Calculated properties

We ran EAM (force field) on TiAgAl3 (P3m1) (20 GPa) and found that its volume is 16 Å³/atom.